GGA-PBEsol predicts that the (100) surface of Cu2GeSe2Te in Imm2 (6.1 Å film) has an electron work function of 5.2 eV.

r2SCAN+rVV10 gives the (100) face of Co1 Pt1 W2 in I4/mmm (7.5 Å slab) an electron work function of 4.7 eV.

r²SCAN predicts that the (100) face of Sn1 Te5 in P2/m (11.0 Å slab) has an electron work function of 5.3 eV.

rev-vdW-DF2 gives antimony incorporated on the selenium sublattice (SbSe) in a sheet of BiSeBr (bismuth selenide bromide) (1 in every 12 substituted) (remark: doubtful) an electron work function of 6.0 eV.